A neutral vacancy on the oxygen sublattice in Al2Ca4O11Si2 (#5) was studied in r²SCAN, where its change in total cell magnetization due to one vacancy equals 0.00 μB.
Within the study of doping limits (r²SCAN+rVV10, against HSE06's band edges), spinel MgTe4Y2 is found to have an E_C − E_F at the n-type doping limit of -0.747 eV and a p-type doping limit above the VBM of 0.01 eV.
A neutral Cu vacancy in La2CuTe4 (P21) (Cu-rich) was studied in r²SCAN+rVV10, where its formation energy equals -0.09 eV.
GaMg7Pr24 (#123) (non-spin-polarized) was studied in r²SCAN, where its average volume per atom equals 32.1 Å^3/atom.
Within r²SCAN, the AlC3Ta4 (10-10) surface (#194) is found to have a r²SCAN ΔE_ads(O) of -2.263 eV.
Within r²SCAN+rVV10, As3Ge2Li (#9) is found to have a B_0 of 52 GPa.
Within r²SCAN, PtSrZn (#63) is found to have a ρ of 8.81 g cm⁻³, a decomposition energy (negative if stable) of 72 meV/atom, a cohesive energy of 3.69 eV per atom and a density of states at the Fermi energy of 0.31 per eV per atom.
In2Lu2NiSn4 (#65) was studied in r²SCAN, where its B_0 equals 70 GPa.
BiLuO2 (#166) was studied in the RPA on formation and cohesion (on r²SCAN's orbitals), where its RPA-calculated E_form equals -2.50 eV per atom and its RPA atomization energy per atom equals 5.38 eV per atom.
Within G0W0 from r²SCAN, AgCl18KNb6Sr (#146) (start: r²SCAN) is found to have a smallest direct quasiparticle gap from G0W0 on top of r2SCAN of 1.99 eV and a lowest direct bandgap relative to the fundamental bandgap (one-shot GW from r2SCAN) of 0.00 eV.
Within GGA-PBEsol, CaHg8Mg7O16 (#12) is found to have an average volume per atom of 13.7 Å^3/atom.
Within r²SCAN+rVV10, In3La7 (#65) is found to have an average volume per atom of 31.8 Å^3/atom.